DFT results

Task: estimate the r2SCAN+D3(BJ) result for zinc-blende CdTe (F-43m) (-1% uniaxial strain along [111]).
Answer: strain-induced change in total energy 0.636 meV atom⁻¹ and uniaxial stress σ (positive in tension) -0.523 GPa

Q: What does rev-vdW-DF2 give for CrNbAs2Cl2 (P-6m2)?
A: The density of states within about 0.4 eV of the Fermi energy is 0.377 states/eV per atom.

Task: estimate the DFT-PBEsol result for Y2InN3 (P-3m1).
Answer: incompressibility 172 GPa

Q: What does PBE0 give for K2AuP (Cmcm)?
A: The theoretical Eg is 2.18 eV.

Task: estimate the DFT-PBE result for NbMn2Al (Fm-3m) (spins alternating (111) planes).
Answer: density of states within about 0.4 eV of the Fermi energy 1.331 states/eV per atom, maximum spin magnetic moment on a single atom 0.000 μ_B and energy difference ΔE with respect to the ferromagnetically initialised state 115.2 meV per Mn atom

Q: What does DFT-PBEsol give for Mg2Zn3O5 (R3m) (-0.75% biaxial strain in the (11-20) plane)?
A: The unit cell dimension c is 39.12 Å, the volumetric mass density is 4.580 g/cm^3, the avg. NN distance rNN is 1.966 Å, the minimum first-shell coordination distance d_min of Zn is 1.967 Å, the longest Zn–neighbour distance in the first coordination sphere is 1.977 Å and the lattice strain perpendicular to the (11-20) planes is 0.695 %.

Q: What does PET-OMat-S (machine-learned potential) give for GaInNSb (P4/mmm) (remark: without LO-TO splitting)?
A: The highest Γ-point phonon frequency is 267 1/cm.

Task: estimate the DFT-PBEsol result for an isolated sheet of TaVNb2S8.
Answer: density of states within about 0.2 eV of the Fermi energy 0.584 states/eV per atom and maximum spin magnetic moment on a single atom 0.981 μ_B